Simulation summary

bare TiN (100) substrate, surface Ti atom (bonded to 5 N, and to N of the adsorbate; 0.2 Å above the adsorbate-free surface's top heavy atom) beside the adsorbed product of the step Hf(NEtMe)4 → Hf(NEtMe)3* + NEtMe*, coverage 0.86 × 10¹⁴ cm⁻²; r²SCAN on r²SCAN+rVV10 geometries (remark: the product may have lower forms); Bader charge of Ti (ground state): 1.96 e; Bader charge of Ti (with the core hole, counting its charge): 1.58 e
bare (110) face of tungsten, reaction WCl5 → WCl4* + Cl* at a full inhibitor layer of bis(dimethylamino)dimethylsilane (bound by SiMe2(NMe2)2 → SiC4H12N* + C2H6N*; 1.3 per nm²), surface cell area 1.48 nm²; optB88-vdW//r²SCAN+rVV10 (remark: not checked against measurements; the top may be a constrained point on the way into the layer); transition-state energy (relative to the separated reactants): -1.03 eV